Task: estimate the LAK on r2SCAN geometries result for an O atom (bonded to 1 In and 2 Ga; 3.90 Å from the defect) at interstitial H (charge -1; as H on metal; nearest metals In at 1.8 Å, In at 1.9 Å, Ga at 2.9 Å, Ga at 3.0 Å and Ga at 3.1 Å) in non-crystalline In–Ga–Zn oxide with [In]:[Ga]:[Zn] = 3:2:1 (remark: such values missed their lab check; a learned potential made the glass; usually not the lowest form at this charge; includes a lasting rearrangement of the glass; the sign means little, as η is near 1).
Answer: NQCC C_Q for ¹⁷O 4.48 MHz

Task: estimate the r2SCAN + T-matrix and Boltzmann transport result for a manganese atom occupying a zinc lattice site in GaInO$_{4}$Zn (R3m) (ordered configuration, +1 charge state, 4 unpaired spins, carrier scattering excluded, defect density 1e20 cm⁻³) (remark: this method missed its lab check on dopants that give free carriers; leaves out scattering by the defect's spin or reorientation; the real, disordered material conducts heat much less well).
Answer: average phonon-defect scattering rate at 0.5 THz due to the mass difference only 0.00014 ns⁻¹, average phonon-defect scattering rate at 1 THz due to the mass difference only 0.0024 ns⁻¹, average phonon-defect scattering rate at 1.5 THz due to the mass difference only 0.014 ns⁻¹, average phonon-defect scattering rate at 2 THz due to the mass difference only 0.056 ns⁻¹, average phonon-defect scattering rate at 3 THz due to the mass difference only 0.71 ns⁻¹ and average phonon-defect scattering rate at 4 THz due to the mass difference only 2.7 ns⁻¹

Q: What does r2SCAN give for Sc on C's site in Si2CN4 (Aea2) (remark: this charge state isn't settled)?
A: The QTAIM charge of the Sc atom with the defect in the +3 charge state is 1.87 e, the QTAIM charge of the Sc atom with the defect in the +2 charge state is 1.90 e, the QTAIM charge of the Sc atom with the defect in the +1 charge state is 1.86 e, the QTAIM charge of the Sc atom with the defect in the 0 charge state is 1.85 e, the QTAIM charge of the Sc atom with the defect in the -1 charge state is 1.89 e and the QTAIM charge of the Sc atom with the defect in the -2 charge state is 1.94 e.

Task: estimate the r2SCAN ΔSCF on r2SCAN+rVV10 geometries result for an O atom (in C4FeO4; bonded to C; O-C 1.14 Å; one of 2 alike) of the adsorbed product of the step Fe(CO)5 → Fe(CO)4* + CO on α-cristobalite SiO$_{2}$(101) surface with 4.9 single silanol groups per nm² (adsorbed at a surface density of 0.61 × 10¹⁴ per cm²) (remark: its lab check passed, but had no case like this; the product may have lower forms; less sure, as electrons probably drifted into a level that the hole pulls down).
Answer: O 1s BE (vs. E$_{vac}$ of the adsorbate-free surface, one-point calibration to experiment) 539.21 eV, O 1s binding energy shift relative to the substrate peak 1.24 eV and final-state (screening) contribution to the O 1s binding energy shift from the substrate line -0.51 eV

Q: What does HSE06 give for Sb on Si's site next to Se on Si's site in diamond cubic Si (Fd-3m) (charge 0, spin 1/2, about C3v symmetry, nucleus: Si with 3 Si at 2.33 to 2.34 Å and 1 Se at 2.42 Å, with the most spin, mean of 3 alike) (remark: probably depends on the cell's size)?
A: The local spin population from Voronoi analysis is 0.103 electrons, the PAW-sphere s spin population of the atom is 0.003 electrons and the atomic p spin population ρ$_{p}$ (PAW sphere) is 0.034 electrons.

Q: What does r2SCAN+rVV10 on rev-vdW-DF2 geometries give for an ordered monolayer of the carboxylic acid C7H5F9O2 (R-COOH → RCOO* + H*, R = 1H,1H,2H,2H-perfluorohexyl, H* on a surface anion) on pristine (101) face of TiO$_{2}$ in the anatase structure (coverage 3.45 molecules nm⁻², 2 per surface cell) (remark: not checked against measurements)?
A: The SAM formation energy per molecule vs the unfunctionalized surface and gas-phase precursor (negative if exothermic) is -1.92 eV.

Task: estimate the r2SCAN on HSE06 geometries result for the chlorine–calcium complex (Cl$_\text{O}$–Ca$_\text{Al}$) in α-Al$_{2}$O$_{3}$ (R-3c) (charge +1, spin 1/2, about C1 symmetry, nucleus: O with 3 Al at 1.85 to 1.94 Å, 1 Ca at 2.09 Å and 1 O at 2.09 Å, 2.09 Å from the atom with the most spin) (remark: in a test radical the isotropic part was over 25% off the all-electron value).
Answer: ¹⁷O isotropic hyperfine coupling constant -93.9 MHz and anisotropic ¹⁷O hyperfine coupling constant b (A∥ = a + 2b) -65.1 MHz

Q: What does r2SCAN molecular dynamics give for one impact of a neutral 25 eV Cl atom on single free-standing layer of hexagonal BN (incident along the normal, on a line that passes 0.71 Å from B at the top and 0.73 Å from N at the top, slab at 0 K) (remark: not checked against measurements; an atom too slow to escape was removed all the same; one trajectory, not a mean)?
A: The number of substrate bonds left broken is 0.00.

Task: estimate the r2SCAN ΔSCF on r2SCAN+rVV10 geometries result for a B atom (in BCl2; bonded to 2 Cl, and to 3 Cu of the surface) of the adsorbed product of the step BCl3 → BCl2* + Cl* on bare Cu(111) (coverage 1.14 per nm²) (remark: not checked against measurements; the product may have lower forms).
Answer: XPS chemical shift of B 1s vs. B bonded to 3 Cl in BCl$_{3}$(g) (adsorbate-free surface work function added) -4.89 eV, boron 1s chemical shift (initial-state part, relative to boron bonded to 3 Cl in BCl$_{3}$ vapour, after adding the work function of the surface without adsorbates) -0.89 eV and final-state (FS) term of the B 1s CLS (ref. B bound to 3 Cl in BCl$_{3}$ gas, adsorbate-free surface WF added) -4.00 eV

Q: What does HSE06 on r2SCAN geometries give for a Ga atom (bonded to 4 O; to 5 O without the defect; 3.56 Å from the defect) at an O vacancy (charge 0; the missing O was bonded to 1 In and 2 Ga; nearest metals In at 1.4 Å, Ga at 1.5 Å, Ga at 2.5 Å, In at 3.4 Å and Ga at 3.6 Å) in amorphous In-Ga-O with In:Ga = 1:5 (remark: such values missed their lab check; a learned potential made the glass; the sign means little, as η is near 1)?
A: The ⁷¹Ga quadrupole coupling C_Q (eQV_zz/h) is 12.1 MHz.

Q: What does LDA on r2SCAN+rVV10 geometries give for the short-circuited W(110)/Pca2_1-ZrO$_{2}$(001)/W(110) heterostructure (8 cation planes thick, bcc W strained to fit the film, abrupt single-domain model, polarization counted from cubic fluorite, with 1/2 O added for each outermost cation at its top interface, polarized toward the top interface) (remark: the same calculation in HSE06 missed its lab check)?
A: The electron Schottky barrier height with polarization pointing away from the interface is 1.24 eV, the φ$_{Bn}$ at the interface where P points from the film into the electrode is 1.00 eV, the hole SBH at the interface on the tail side of the polarization vector is 2.58 eV and the hole SBH at the interface on the head side of the polarization vector is 2.82 eV.

Q: What does PBEsol give for an uncharged 180° domain wall in an SnS-type monolayer of Ge2STe (Ge and S above, Ge and Te below) (6-cell periodic supercell containing two walls, started on an upper-metal row) (remark: not checked against measurements; the wall may be at a saddle, and functionals differ widely)?
A: The wall line energy γ$_{DW}$ (negative values indicate a preference for stripes) is 55.87 meV/Å and the ratio of the peak polar displacement between domain walls to that of the monodomain layer is 0.96.

Q: What does r2SCAN give for Tc on C's site in C (Fd-3m) (net spin 2 μB at charge +1 and 1 μB at charge 0) (remark: such energies were too low in their lab check)?
A: The E$_{em}$ for electron capture at q = +1 (vertical, if radiative) is 3.48 eV, the vertical photoionization energy for electron emission from charge state 0 is 3.56 eV, the vertical emission energy for radiative capture of a hole by the defect in charge state 0 is 0.80 eV and the Franck-Condon photoionization energy for hole release from charge +1 is 0.88 eV.

Q: What does HSE06 give for chromium hopping between interstitial positions in 4H-CSi (path: the lowest for long-range travel within one plane, charge +1) (remark: a change of spin could lower the barrier; the supercell may bias an open shell's anisotropy; not checked against measurements)?
A: The slope of migration energy vs. tensile biaxial strain in the (001) plane is 8 meV/%, the smallest signed change in migration barrier per unit tensile strain over all orientations, uniaxial stress along [100] is -43 meV/% and the max. dE_m/dε over orientations (uniaxial stress ∥ [100], tensile ε > 0) is 38 meV/%.

Q: What does PBEsol ΔSCF on r2SCAN+rVV10 geometries give for a surface Zr atom (bonded to 6 O, and to Se of the adsorbate; 0.8 Å below the adsorbate-free surface's top heavy atom; one of 2 alike) beside reacted H2Se (split into HSe (on Zr) and H (on O)) on bare monoclinic-phase ZrO$_{2}$ (-111) substrate (adsorbed at a surface density of 0.75 × 10¹⁴ per cm²) (remark: its lab check passed, but had no case like this; its calibration, in a metal, may not carry over; other products may be lower; less sure for a transition metal in a compound)?
A: The Zr 3d5/2 BE (vs. E$_{vac}$ of the adsorbate-free surface, one-point calibration to experiment) is 186.20 eV.

Q: What does r2SCAN+rVV10 give for the reaction Si-H + H2 → Si-H + H2 of one molecule with one Si-H bond in amorphous Si$_{46}$N$_{32}$C$_{26}$H$_{28}$ (SiCN:H, [H] = 21 at.%) (single representative site, d(Si–H) = 1.46 Å, attacked Si coordination: 1 H + 3 N, leaving H coordination: 1 Si) (remark: the glass is a bond-switching model; other bonds change too; this glass's gap and easiest reactions may be those of defects)?
A: The zero-point energy correction to the transition-state energy relative to the free gas and the empty glass is 0.11 eV.

Q: What does HSE06 give for a germanium atom occupying a tellurium lattice site in sphalerite TeZn (in the q = -2 charge state)?
A: The isotropic on-site force constant of Ge is 11.1 eV/Å².

Q: What does r2SCAN+rVV10 give for a free-standing HfO$_{2}$ slab (parent phase: polar orthorhombic Pca21, orientation: (100), cation layers: 6) (polar axis c, 1×2 cell, bare, doped with 1 N for O and 1 F for O per 51 Å² cell, dopants in the second cation layer) (remark: not checked against measurements; the doped film is only metastable)?
A: The minimum F–N distance is 2.87 angstrom and the mean Δ(bond vector) far from dopants is 0.01 angstrom.

Task: estimate the HSE06 on r2SCAN geometries result for an O atom (bonded to 3 Ga; 3.06 Å from the defect) at an O vacancy holding one H (charge -1; as H on metal; the missing O was bonded to 3 Ga; nearest metals Ga at 1.7 Å, Ga at 1.7 Å, Ga at 1.7 Å, Ga at 3.5 Å and Ga at 3.7 Å) in non-crystalline In–Ga–Zn oxide with [In]:[Ga]:[Zn] = 1:4:1 (remark: such values missed their lab check; a learned potential made the glass; metals trap two of the electrons, and in HSE06 such forms are almost never as stable as charge +1; the sign means little, as η is near 1).
Answer: NQCC C_Q for ¹⁷O -5.16 MHz

Task: estimate the LAK with a full core hole on r2SCAN geometries result for an O atom (neighbours Ga at 1.90 Å (which has 4 O), Zn at 1.99 Å (4 O), Zn at 2.07 Å (4 O), Zn at 2.10 Å (4 O); 2.2 Å from the defect) at an O vacancy (charge +2; the missing O was bonded to 2 Ga and 1 Zn; nearest metals Ga at 2.0 Å, Zn at 2.5 Å, Zn at 3.1 Å, Ga at 3.2 Å and Zn at 3.4 Å) in non-crystalline In–Ga–Zn oxide with [In]:[Ga]:[Zn] = 1:3:6 (remark: such values missed their lab check; a learned potential made the glass; includes a lasting rearrangement of the glass).
Answer: E$_{onset}$(with defect) − E$_{onset}$(without defect) for the same atom's O K-edge absorption 0.26 eV and shift in the center of gravity of the O K-edge absorption relative to the same atom without the defect -0.37 eV

Q: What does PBEsol give for one adsorbed zirconium atom at a step with a triangular microfacet (B type) on the (111) surface of platinum (remark: the adatom is metastable, as it's lower once it enters or rearranges the surface)?
A: The total-energy difference, adatom at the base of the step minus adatom on the terrace is -1.158 eV.

Task: estimate the ωB97X-D3(BJ) result for the gas-phase ligand-exchange reaction NbH$_{3}$Cl$_{2}$ + SiH$_{4}$ → NbH$_{4}$Cl + SiH$_{3}$Cl.
Answer: entropy change from separated reactants to the transition state on the singlet potential energy surface at 298 K and 1 bar -159.0 J/(mol K) and ZPE contribution to ΔH‡ relative to the separated reactants on the singlet surface 14.6 kJ mol⁻¹

Task: estimate the HSE06 result for an O vacancy with added NH near the interface of Al2O3 on GaN(0001) (0.8 Å into the amorphous Al2O3 from interface 1, the Ga face, (0001), of GaN against Al2O3) (remark: one site in one model; not checked against measurements).
Answer: BE relative to a free NH radical (positive = bound), charge state +1 initial and final 4.01 eV, BE relative to a free NH radical (positive = bound), charge state 0 initial and final 6.10 eV and ΔE$_{b}$ (positive if bound) relative to a free NH radical for E$_{F}$ = E$_{CBM}$(GaN) 6.10 eV

Task: estimate the PBEsol in Quantum ESPRESSO on r2SCAN+rVV10 geometries result for a metal-ferroelectric-metal stack of (001)-oriented P4mm BaTiO$_{3}$ and Au(001) electrodes at zero bias (17 cation planes, terminated by BaO, fcc Au electrodes lattice-matched to the film by strain, abrupt single-domain supercell) (remark: the same calculation in HSE06 missed its lab check).
Answer: electron Schottky barrier height with polarization pointing away from the interface 1.20 eV, φ$_{Bn}$ at the interface where P points from the film into the electrode 0.78 eV, hole SBH at the interface on the tail side of the polarization vector 0.62 eV and hole SBH at the interface on the head side of the polarization vector 1.04 eV

Task: estimate the RPBE result for Cl diffusion along the coincidence interface between Cu (111) and the (0001) face of β-Si$_{3}$N$_{4}$ (9:1 supercell match, relative rotation 0°, with the strain (-0.3% and -0.3%) applied to Si$_{3}$N$_{4}$) (remark: the same calculation in r2SCAN missed its lab check; an idealized interface; may depend on the cell's width).
Answer: activation energy difference relative to bulk diffusion, along the easiest direction 0.24 eV and segregation-corrected activation energy difference, Q$_{gb}$ + E$_{seg}$ − Q$_{bulk}$ (easiest direction) -1.54 eV

Q: What does rev-vdW-DF2 give for an ordered monolayer of the carboxylic acid C7H5F9O2 (R-COOH → RCOO* + ½ H2, R = 1H,1H,2H,2H-perfluorohexyl) on bare Co(0001) substrate (coverage 2.72 molecules nm⁻², 1 per surface cell) (remark: this kind of calculation missed its lab check; such changes were mostly too negative)?
A: The change in work function after coating (Δφ) is -0.62 eV.

Task: estimate the r2SCAN with semicore states result for an O atom (bonded to 2 Ga and 1 Zn at 1.81 to 2.08 Å) in amorphous Ga-Zn-O with Ga:Zn = 2:1 (no defects, quench #3) (remark: such values missed their lab check; a learned potential made the glass).
Answer: NQCC C_Q for ¹⁷O 3.29 MHz

Task: estimate the PBEsol result for the band of the Si-H stretch of SiH bonded to three Si (one mode per cell) at the reacting site after the step AsH3(g) → AsH2* + H* (at the two atoms of one dimer (bare Si and bare Si)) on clean Si$_{0.75}$Ge$_{0.25}$(001)-(2×1) surface (2.4 nm² surface cell) (remark: the product may have lower forms).
Answer: mean internuclear distance r of the bonds taking part in the stretch 1.506 angstrom

Q: What does RPBE give for the vacancy–chromium complex (V$_\text{Ta}$–Cr$_\text{Ta}$) in WC-type NTa (in the lowest-energy configuration along its migration path) (remark: not checked against measurements)?
A: The minimum principal component of the elastic dipole tensor (positive = expansive) is -31.4 eV, the intermediate principal elastic dipole component (sign convention: positive = expansive) is -11.2 eV and the maximum eigenvalue of the elastic dipole tensor P$_{ij}$ (positive = expansive) is -7.9 eV.

Task: estimate the r2SCAN result for a Ga atom (with a share of the trapped electrons; neighbours O at 1.85, 1.87 and 1.87 Å; nearest metal Zn at 2.48 Å; 1.28 Å from the defect) at an O vacancy (charge 0; the missing O was bonded to 2 Ga and 2 Zn; nearest metals Ga at 1.3 Å, Zn at 1.8 Å, Zn at 2.0 Å, Ga at 2.4 Å and Ga at 3.2 Å) in amorphous In-Ga-Zn oxide (In:Ga:Zn = 1:2:1) (remark: such values missed their lab check; a learned potential made the glass; includes a lasting rearrangement of the glass).
Answer: ⁷¹Ga quadrupole coupling C_Q (eQV_zz/h) 13.5 MHz and EFG tensor asymmetry 0.33

Task: estimate the optB88-vdW//rev-vdW-DF2 result for the step SiH$_{2}$I$_{2}$* → SiH$_{2}$I* + I* on Si-precovered CsCl-type RuSi(110) (Ru/Si termination, 14.4 Si nm⁻²) (supercell area of 0.97 nm²) (remark: not checked against measurements; the surface itself rearranges).
Answer: reaction energy with each species adsorbed separately -0.82 eV

Task: estimate the r2SCAN on HSE06 geometries result for Re on Ga's site in β-Ga2O3 (C2/m) (charge +1, spin 3/2, on the Ga site with 6 O at a mean 2.00 Å, about Cs symmetry, nucleus: Ga with 6 O at 1.91 to 2.13 Å, 3.11 Å from the atom with the most spin, mean of 2 alike).
Answer: ⁶⁹Ga quadrupolar coupling constant C$_{Q}$ 10.2 MHz and local spin population from Voronoi analysis 0.012 electrons